Computed values

Task: estimate the PBEsol result for Cu3SrO4 [P4/mmm].
Answer: DOS near EF (about ±0.4 eV) 0.318 states/eV per atom, spin polarization around the Fermi energy 17.53 % and maximum atom-resolved spin moment 0.405 μ_B

Task: estimate the PBEsol result for ZnRu2O6 [P42/mnm].
Answer: DOS near EF (about ±0.4 eV) 0.571 states/eV per atom, G_Hill 81.46 GPa, E_Hill 217.7 GPa, second-order elastic constant C11 251.9 GPa, second-order elastic constant C12 202.3 GPa and second-order elastic constant C13 174.5 GPa

Task: estimate the MS0 result for neutral V_{Fe} (4-fold site) in Fe6ZrP4 [P-6m2] (33-site supercell).
Answer: DOS near EF (about ±0.4 eV) 0.484 states/eV per atom

Task: estimate the r2SCAN result for HfTi2Ni2Si3 [Pm].
Answer: DOS near EF (about ±0.4 eV) 0.778 states/eV per atom